Calculated properties

TiVMnCo (space group P4mm) / DFT-PBEsol / net magnetic moment μ: 0.19 μB/atom
B31 manganese phosphide, (001) slab, 5.8 Å film / MS2 / net magnetic moment μ: 1.16 μB/atom
tetragonal RuFe₂Ni (space group P4/mmm, #123), (110) slab, 8.4 Å film / DFT-PBE / net magnetic moment μ: 1.66 μB/atom
orthorhombic MnFeSSe (space group Pmm2, #25), two-dimensional (2D) nanosheet, 2 layers / DFT (r2SCAN) (remark: doubtful: the cells may be in different spin or electronic states, so their differences needn't come from the stated change) / net magnetic moment μ: 1.91 μB/atom
rhombohedral ferric oxide (space group R3̄c, #167), (101̄1) slab, 7.8 Å film / DFT-PBEsol / net magnetic moment μ: 0.79 μB/atom
iron carbide, slab model of the (100) surface, about 8 Å thick / DFT-PBE / net magnetic moment μ: 1.56 μB/atom
FeCo2Ni (space group R3m) / revPBE / net magnetic moment μ: 1.61 μB/atom
orthorhombic MnCoSi, (010) slab, 3.6 Å film / DFT (LDA) / net magnetic moment μ: 1.39 μB/atom
orthorhombic Rh₂CoNiTi₂Al₂ (space group Cmmm, #65) / DFT-PBE (remark: doubtful) / net magnetic moment μ: 0.08 μB/atom
RhPd₂, slab model of the (0001) surface, about 14 Å thick ({111} on the underlying cubic axes), with Pt for the outermost Pd / DFT-PBEsol / net magnetic moment μ: 0.00 μB/atom
Cu2MnGeS4 (space group Pmn21) / DFT (r2SCAN) / net magnetic moment μ: 0.62 μB/atom
L12 Pd₃Fe (space group Pm3̄m, #221), (111) slab, 4.4 Å film / DFT-PBEsol / net magnetic moment μ: 1.02 μB/atom
tantalum hemicarbide, slab model of the (101̄0) surface, about 8 Å thick, with V for the outermost Ta / DFT (LDA) / net magnetic moment μ: 0.26 μB/atom
SrCo2As2 (space group I4/mmm), (101) surface, 3.8 Å film / DFT-PBE / net magnetic moment μ: 0.40 μB/atom
monoclinic MoIrO₄ (space group P2₁/c, #14) / DFT-PBEsol / net magnetic moment μ: 0.16 μB/atom
Ni₃Pd, slab model of the (111) surface, about 8 Å thick, with Au for the outermost Ni / DFT-PBE (remark: doubtful) / net magnetic moment μ: 0.28 μB/atom